amorphous InGaZnO4 quenched at 3 K/ps, O atom (bonded to 2 In and 1 Zn; 3.49 Å from the defect) at an O vacancy holding one H (charge -1; as H on metal; the missing O was bonded to 2 Ga and 2 Zn; nearest metals Zn at 1.3 Å, Zn at 1.6 Å, Ga at 2.3 Å, In at 2.8 Å and Ga at 3.2 Å); LAK on r2SCAN geometries (remark: such values missed their lab check; a learned potential made the glass; it may ionize in a larger cell; metals trap two of the electrons, and in HSE06 such forms are almost never as stable as charge +1); quadrupole coupling C_Q of ¹⁷O 5.87 MHz